## V₇Ni₆ (R3̄m), Fe-on-vanadium substitution (6-fold site), 1 of 28 replaced
MACE-MPA-0 (machine-learned potential) results
substitution energy: 0.10 eV

## SrLa₂Sn₂(100) slab (P4/mbm), 9.0 Å thick
r2SCAN+SOC results
density of states within about 0.2 eV of the Fermi level: 0.904 states/eV per atom

## MnFeSi₂ (P4/mmm), neutral Mn-on-Si antisite, supercell of 32 atoms
r2SCAN+rVV10 results
remark: doubtful: the cells may be in different spin or electronic states, so their differences needn't come from the stated change
density of states within about 0.4 eV of the Fermi level: 0.434 states/eV per atom

## Sr6AsPSb2 (Pmm2)
hybrid DFT (HSE06) results
theoretical band gap: 1.41 eV